With DFT-PBEsol, we obtain for TiRu7 in Fm-3m a near-Fermi-level density of states (DOS, window half-width ≈ 0.2 eV) of 1.071 states/eV per atom.
Calculations on MgCdSnPbS4 in I-4 with DFT-r2SCAN yield a ΔE_f of -0.70 eV atom⁻¹.
Calculations on MgGa2 in I4/mmm with DFT (LDA) (remark: doubtful) yield an avg. Fermi velocity v_F of 11.15 10⁵ m/s.
Calculations on L12 Fe3Pt in Pm-3m with AM05 yield a ΔE_f of -0.05 eV atom⁻¹.
Calculations on NaMnSi2O6 in C2/c (no spin) with LAK yield a computed electronic band gap of 0.00 eV.
With DFT-r2SCAN, we obtain for silver bifluoride in P6_3/mmc an average volume per atom of 14.0 Å³/atom.
With PBEsol+DMFT, we obtain for Fe6C3N2 in R-3m a maximum long-time d-shell magnetic moment in the paramagnetic phase of 0.566 μB, a maximum instantaneous local moment of a d shell of 1.931 μB and a mass enhancement factor of 1.617.
With PET-OMat-S (machine-learned potential), we obtain for TiCo2Ge in Fm-3m an average volume per atom of 12.4 Å³/atom.